We ran r2SCAN+rVV10 on Nb2MoWS2Se6 (Pmm2) (1 + 1 superlattice) and found that its formation energy per atom is -0.92 eV/atom.

When ScTlS2 (scandium thallium sulfide) (R-3m) is calculated with GGA-PBEsol, the formation energy per atom is -1.41 eV/atom.

We ran r2SCAN+rVV10 on ordered LaPtSi0.5Ge0.5 (Pmm2) (2 + 2 superlattice) (remark: doubtful: it includes the strain energy of another functional's geometry) and found that its formation energy per atom is -1.24 eV/atom.

We ran DFT-LDA on Zn2SeS (Cm) and found that its formation energy per atom is -0.80 eV/atom.

We ran SevenNet-l3i5+D3(BJ) (machine-learned potential) on ordered Cd0.5Zn0.5Te0.25Se0.5S0.25 (R3m) (1 + 1 superlattice) and found that its formation energy per atom is -0.55 eV/atom.

We ran GGA-PBE on Ca2SrMgSi2 (calcium strontium magnesium silicide) (Pmc21) (1 + 1 superlattice) and found that its formation energy per atom is -0.37 eV/atom.

We ran GGA-PBE on intermetallic Y2Ir2MgAl (Pmma) (1 + 1 superlattice) and found that its formation energy per atom is -0.64 eV/atom.

When TiVMo2N4 (titanium vanadium molybdenum nitride) (P-6m2) (2 + 2 superlattice) is calculated with PET-OMat-S (machine-learned potential), the formation energy per atom is -0.97 eV/atom.

We ran GGA-PBEsol on NbWRe2P4 (niobium tungsten rhenium phosphide) (Pmm2) (2 + 2 superlattice) and found that its formation energy per atom is -0.50 eV/atom.

When an ultrathin sheet of BiSbTe3 is calculated with PBEsol+D3(BJ) (remark: doubtful: it includes the strain energy of another functional's geometry), the formation energy per atom is -0.01 eV/atom.

When ordered In0.5Ga0.5Sb0.5As0.5 (R3m) is calculated with GGA-PBE (remark: doubtful: it includes the strain energy of another functional's geometry), the formation energy per atom is -0.21 eV/atom.

When intermetallic W3Re (P2/m) is calculated with PW91, the formation energy per atom is 0.05 eV/atom.